Task: estimate the r2SCAN result for Ti5Ga (Cmmm) (+3% strain along the [001] axis, no transverse cell relaxation).
Answer: density of states within about 0.2 eV of the Fermi level 1.253 states/eV per atom

Task: estimate the optB86b-vdW result for K2AuBr2Cl2 (Cmmm) (-0.5% (001) biaxial strain).
Answer: density of states within about 0.2 eV of the Fermi level 0.427 states/eV per atom, energy relative to the unstrained cell 0.257 meV/atom and mean in-plane stress, positive in tension -0.195 GPa

Task: estimate the rev-vdW-DF2 result for Mo4Cu (I4/m) (at the lattice parameters of Mo4Ag).
Answer: density of states within about 0.2 eV of the Fermi level 0.954 states/eV per atom

Q: What does PBEsol give for VAu5 (P4/mmm) (remark: not the ground state; doubtful)?
A: The density of states within about 0.2 eV of the Fermi level is 0.644 states/eV per atom, the shear modulus (Hill average) is 34.61 GPa, the Young's modulus (Hill average) is 97.59 GPa, the elastic constant C11 is 227.0 GPa, the elastic constant C12 is 147.8 GPa and the elastic constant C13 is 166.0 GPa.